| Compound | Symmetry | Case | Theory | Remark | Result | lab value |
|---|---|---|---|---|---|---|
| Pd3Ni3Ag2AuSn6 | R3 | - | vdW-DF2 | - | theoretical Eg 0.00 eV | - |
| monoclinic Sr₂Mn₂CP₂ | #12 | - | MS-B86bl | - | density of states within about 0.2 eV of the Fermi energy 0.633 states/eV per atom | - |
| cubic Cd₃GeTe₄ | #221 | - | PBEsol | - | lowest ω_opt(Γ) (< 0 if imaginary) -65.85 cm⁻¹ | - |
| URuB4 | Cmmm | +2% uniaxial strain along [001] | r²SCAN | - | density of states within about 0.4 eV of the Fermi energy 0.856 states/eV per atom; E_strain 4.554 meV/atom; uniaxial stress (tension positive) 7.006 GPa | - |
| monoclinic Sr₂IrGa₂ | #12 | - | GAM | - | average volume per atom 27.2 Å3/atom | - |
| tetragonal BaCa₃Mg₄Sb₄H₄ | #107 | - | r²SCAN | - | average volume per atom 22.3 Å3/atom | - |
| orthorhombic Rb₂Ag₂ZrSe₄ | #21 | at a pressure of 2 GPa | HSE06 | - | theoretical min. direct gap 2.897 eV; 50th-percentile optical transition energy 6.238 eV | - |
| orthorhombic Ca₂HgO₃ | #71 | - | r2SCAN+D3(BJ) | - | electron effective mass m* 0.35 m_e | - |
| cubic Pb₂C | #225 | - | PBEsol | - | density of states within about 0.2 eV of the Fermi energy 0.149 states/eV per atom | - |
| Pb4Ge3Sn | Cmm2 | +1% biaxial strain in the (100) plane | PBEsol | - | theoretical Eg 0.00 eV | - |
| trigonal ordered Mg₀.₂Hg₀.₈S | #156 | 10% unlike-species pairs, P3m1 ordering | PBEsol | - | theoretical Eg 0.00 eV | - |
| HgBe7S6Se2 | P3m1 | - | r²SCAN | - | theoretical density 3.897 g/cm^3; average nearest-neighbor distance ⟨dNN⟩ 2.143 Å; unit-cell edge length a 3.563 Å; c-axis length 23.79 Å; Be-site bond length averaged over the 4 nearest neighbours 2.165 Å | - |
| tetragonal NiAg₈ | #139 | +4.5% [001]/[100] shear strain | WC | - | density of states within about 0.2 eV of the Fermi energy 0.345 states/eV per atom | - |
| beta-molybdenum disilicide | #180 | under uniaxial strain of -0.5% in the [112̄0] direction | Hartree-Fock | - | energy at which optical absorption first reaches 10 per micrometre 6.423 eV; R(589 nm) 28.88 %; n at 589 nm 3.323; extinction coefficient k at 589 nm 0.000; n at 193 nm 4.862; extinction coefficient k at 193 nm 0.148 | unstrained MoSi2 (C11b, I4/mmm): refractive index 3.684 (single crystal, at 400 nm, in the basal plane, ellipsometry) |
| orthorhombic MgSc₃Se | #65 | - | MACE-MPA-0 (machine-learned potential) | - | average volume per atom 24.7 Å3/atom | - |
| MgHg2S3 | Cm | Cm order | r²SCAN | - | ΔEf -0.67 eV per atom | - |
| Al3AsSeS2 | Cm | - | r2SCAN+rVV10 | - | density of states within about 0.2 eV of the Fermi energy 0.381 states/eV per atom | - |
| tetragonal Rh₄Zn₃Bi | #139 | - | optB88-vdW | doubtful: it includes the strain energy of another functional's geometry | ΔEf -0.16 eV per atom | - |
| HfFe2Al | Fm-3m | +2% uniaxial strain along [110] | PBEsol | - | theoretical density 9.895 g/cm^3; average nearest-neighbor distance ⟨dNN⟩ 2.563 Å; distance from hafnium to the closest atom in its first coordination shell 2.569 Å; longest Hf–neighbour distance in the first coordination sphere 2.603 Å; average strain perpendicular to the loading direction -0.502 % | - |
| orthorhombic digallium tritelluride (Ga₂Te₃) | #70 | - | PBEsol | - | density of states within about 0.4 eV of the Fermi energy 0.556 states/eV per atom | - |
| rhombohedral In₄AlP₂As₃ | #160 | - | PBEsol | - | ΔEf -0.24 eV per atom | - |
| K2TeBr4I2 | C2/m | -1% biaxial strain in the (010) plane | PBEsol | - | directional harmonic mean hole mass ⟨1/mh*⟩⁻¹ 0.938 m_e; E_strain 0.531 meV/atom; avg. in-plane stress (+ = tension) -0.215 GPa | - |
| orthorhombic Pd₂CuAuZn | #63 | - | PBEsol | - | average volume per atom 14.1 Å3/atom | - |
| C6BrI2N3O6 | C2 | - | r2SCAN+D3(BJ) | doubtful: it includes the strain energy of another functional's geometry | ΔEf 0.04 eV per atom | - |